Nb in place of one Si atom 3.5 Å below the Ni-terminated δ-Ni2Si(100) surface, axes b < a < c by rev-vdW-DF2 (remark: metastable, as a structure with a displaced host atom lies lower) => height of Nb above the clean surface's top atoms -3.68 Å, displacement of Nb from the lattice site 0.17 Å, distance from Nb to the nearest Ni 2.44 Å, Bader charge of Nb 1.13 e, largest displacement of a host atom 0.30 Å
Nb filling a single Rh vacancy 0.8 Å beneath the MnP-type RhSi(011) surface with Si termination, c > a > b cell setting by rev-vdW-DF2 => height of Nb above the clean surface's top atoms -0.50 Å, displacement of Nb from the lattice site 0.32 Å, distance from Nb to the nearest Si 2.50 Å, distance from Nb to the nearest Rh 2.69 Å, Bader charge of Nb 0.99 e, largest displacement of a host atom 0.30 Å